Task: estimate the r2SCAN+rVV10 result for Pt4CuSb3 (P63/mmc).
Answer: cell volume per atom 19.3 Å^3/atom

Task: estimate the r2SCAN+rVV10 result for Bi2GeSe5 (Cmc21).
Answer: cell volume per atom 30.6 Å^3/atom

Q: What does r2SCAN+rVV10 give for CrPdSe3 (#143) (remark: the magnetic order is undecided)?
A: The net magnetization is 0.60 μ_B/atom.

Q: What does r2SCAN+U give for Fe3In2GaO9 (P63/mcm)?
A: The cell volume per atom is 11.3 Å^3/atom.

Task: estimate the DFT (r2SCAN) result for LaMo2N6Y (#15).
Answer: ΔE_f -1.06 eV/atom

Task: estimate the r2SCAN+U result for Cu2O3 (#167).
Answer: maximum altermagnetic spin splitting 0.39 eV, average altermagnetic (AM) splitting of opposite-spin bands 0.074 eV and energy of the lowest non-altermagnetic order relative to the lowest altermagnetic order 20.0 meV per magnetic atom

Q: What does r2SCAN+rVV10 give for Fe8NbScZr2(10-11) (#156)?
A: The surface energy σ is 2.68 J m-2.

Task: estimate the r2SCAN+rVV10 result for GaKSe2(110) (#119).
Answer: surface energy σ 0.40 J m-2